DFT results

| formula | case | theory | result |
|---|---|---|---|
| gas-phase conversion of Sn(CH3O)(CH3)3 to Sn(CH3O)2(CH3)2 via protonolysis by CH3OH with release of CH4 | - | ωB97X-D3(BJ) | reacting Sn-C bond length in reactant 1 2.13 angstrom; Sn–C Mayer bond order in the first reactant (reacting bond) 1.03; first reactant's Hirshfeld charge on tin 0.59 e; separation between the H and O atoms of the second reactant's reacting bond 0.96 angstrom; BO_Mayer(H–O) of the reacting bond in reactant 2 0.98 |
| gas-phase conversion of Sn(CH3)3Cl to Sn(CH3)2Cl2 via protonolysis by HCl with release of CH4 | - | ωB97X-D3(BJ) | reacting Sn-C bond length in reactant 1 2.12 angstrom; Sn–C Mayer bond order in the first reactant (reacting bond) 1.05; first reactant's Hirshfeld charge on tin 0.54 e; separation between the H and Cl atoms of the second reactant's reacting bond 1.28 angstrom; BO_Mayer(H–Cl) of the reacting bond in reactant 2 0.99 |
| exit-channel complex of the gas-phase In(CH3)3 + SnCl4 → In(CH3)2Cl + Sn(CH3)Cl3 ligand exchange | spin-zero state | ωB97X-D3(BJ) | Sn-C internuclear distance for the bond formed in going from reactants to products 2.10 angstrom; Mayer bond index of the Sn-C bond that the reaction creates 1.09 |